Calculated properties

PBEsol + non-self-consistent spin-orbit coupling on rescaled r²SCAN geometries gives a freestanding (100) thin film (t = 3.94 nm) of Mo (space group Im3̄m, cubic) (25 atomic layers, 300 K, current along [001]) (remark: not checked against measurements) a G_ball/W (ΔE_F = -0.2 eV) of 40.4 G₀/nm, a G_ball/W (ΔE_F = -0.1 eV) of 42.3 G₀/nm, a G_ball/W (ΔE_F = +0.1 eV) of 42.2 G₀/nm and a G_ball/W (ΔE_F = +0.2 eV) of 45.6 G₀/nm.
RPBE on rescaled r²SCAN geometries predicts that a freestanding (111) thin film (t = 0.62 nm) of NiSi₂ (space group Fm3̄m, cubic) (6 atomic layers, both faces Si-terminated and cut 0.78 Å above the next Ni layer, with 8 Cl atoms/nm² adsorbed in an ordered layer on the top face, 300 K, current along [10-1]) (remark: not checked against measurements) has a G_ball/W (ΔE_F = -0.2 eV) of 6.52 G₀/nm, a G_ball/W (ΔE_F = -0.1 eV) of 6.96 G₀/nm, a G_ball/W (ΔE_F = +0.1 eV) of 3.69 G₀/nm and a G_ball/W (ΔE_F = +0.2 eV) of 3.42 G₀/nm.